Crystal & Symmetry & Case & Method & Remark & Result \\
\hline
lithium tin trichloride (LiSnCl3) & Pm & - & SevenNet-l3i5 (machine-learned potential) & - & min. optical phonon freq. at Γ (imag. as negative) 35.66 cm-1 \\
MgZn3O4 & Pm & +1.5% uniaxial strain along [001], other dimensions held & PBEsol & - & min. optical phonon freq. at Γ (imag. as negative) 91.85 cm-1 \\
Ba2PtNiZn6 & Fm-3m & - & SevenNet-l3i5 (machine-learned potential) & - & min. optical phonon freq. at Γ (imag. as negative) -55.61 cm-1 \\
ordered K0.5Li1.5S & R-3m & - & PBEsol & - & min. optical phonon freq. at Γ (imag. as negative) 56.29 cm-1 \\
Hf2ZrNi4As4 & I-42m & - & PBEsol & - & min. optical phonon freq. at Γ (imag. as negative) 94.91 cm-1 \\
V4NO & I41md & - & PBEsol & - & min. optical phonon freq. at Γ (imag. as negative) -95.07 cm-1 \\
Nb3Pt2 & I4/mmm & - & PET-MAD-S 1.6 (machine-learned potential) & - & min. optical phonon freq. at Γ (imag. as negative) 90.29 cm-1 \\
BaSrAgBi & F-43m & - & PET-OMAD-S (machine-learned potential) & - & min. optical phonon freq. at Γ (imag. as negative) 50.22 cm-1 \\
Na2CuPS4 & I-42m & - & MACE-MPA-0 (machine-learned potential) & - & min. optical phonon freq. at Γ (imag. as negative) 67.99 cm-1 \\
CrV3C2N2 & P-6m2 & - & MACE-MPA-0 (machine-learned potential) & - & min. optical phonon freq. at Γ (imag. as negative) 99.56 cm-1 \\
L12-ordered AgCu3 & - & - & PET-MAD-S 1.6 (machine-learned potential) & - & min. optical phonon freq. at Γ (imag. as negative) 128.2 cm-1 \\
InAl2 & I4/mmm & - & r2SCAN & - & min. optical phonon freq. at Γ (imag. as negative) 15.00 cm-1 \\
Na3NbSe2Te2 & Fmm2 & - & PET-OMat-S (machine-learned potential) & - & min. optical phonon freq. at Γ (imag. as negative) 46.10 cm-1 \\
ordered Ge1.75Si0.25C & P3m1 & - & PBEsol & - & min. optical phonon freq. at Γ (imag. as negative) 31.73 cm-1 \\
CuGeF4 & C2/c & - & PBEsol & - & min. optical phonon freq. at Γ (imag. as negative) -121.4 cm-1 \\
CoCuIn & I4mm & - & MACE-MPA-0 (machine-learned potential) & - & min. optical phonon freq. at Γ (imag. as negative) 129.7 cm-1 \\
SrP2PtO6 & R-3m & - & MACE-MPA-0 (machine-learned potential) & - & min. optical phonon freq. at Γ (imag. as negative) -58.36 cm-1 \\
C4H6Cl10Si4 & P-1 & at 8 GPa & rVV10 & - & min. optical phonon freq. at Γ (imag. as negative) 89.73 cm-1 \\
Sc2TiGe & Cmcm & - & PBEsol & doubtful: it relaxed to a cell whose proportions differ from the given one's by over 8% & min. optical phonon freq. at Γ (imag. as negative) 72.61 cm-1 \\
Sr2ZrTaO6 & Fm-3m & - & PBEsol & - & min. optical phonon freq. at Γ (imag. as negative) -134.9 cm-1 \\
P4SO6 & P21/c & - & HSE06+D3(BJ) & - & min. optical phonon freq. at Γ (imag. as negative) 40.60 cm-1 \\
BaSi7P10 & P1 & - & PET-OMat-S (machine-learned potential) & - & min. optical phonon freq. at Γ (imag. as negative) 49.50 cm-1 \\
Hf3Sc2In3 & Immm & - & PBEsol & - & min. optical phonon freq. at Γ (imag. as negative) 73.96 cm-1 \\
Li2Ge2Te3 & C2/m & - & PET-MAD-S 1.6 (machine-learned potential) & - & min. optical phonon freq. at Γ (imag. as negative) -66.44 cm-1 \\
Cd3Mg2S3Te2 & I-4m2 & - & PET-OMAD-S (machine-learned potential) & - & min. optical phonon freq. at Γ (imag. as negative) 32.10 cm-1 \\
PdS5 & C2/m & - & r2SCAN & doubtful: it relaxed to a cell whose proportions differ from the given one's by over 8% & min. optical phonon freq. at Γ (imag. as negative) -264.6 cm-1 \\
Cs3Cl2Br & P-6m2 & -0.8% uniaxial strain along [0001] & PBEsol & - & min. optical phonon freq. at Γ (imag. as negative) 35.02 cm-1; average ε∞ 2.587; orientationally averaged refractive index in the long-wavelength limit 1.609; signed birefringence (nε − nω) 0.035 \\
MnRhNiAl & Pmmm & - & r2SCAN & - & min. optical phonon freq. at Γ (imag. as negative) 147.8 cm-1 \\
Li2InGaSSe3 & P1 & - & PET-OMat-S (machine-learned potential) & - & min. optical phonon freq. at Γ (imag. as negative) 71.07 cm-1 \\
ε-iron monosilicide & P213 & P = 12 GPa & r2SCAN & - & min. optical phonon freq. at Γ (imag. as negative) 244.2 cm-1 \\
Ba2CoAgN & P4/mmm & - & HSE06 & - & min. optical phonon freq. at Γ (imag. as negative) 42.01 cm-1 \\
C18H10Cl2N2O4 & P21/c & - & r2SCAN+D3(BJ) & - & min. optical phonon freq. at Γ (imag. as negative) 29.21 cm-1 \\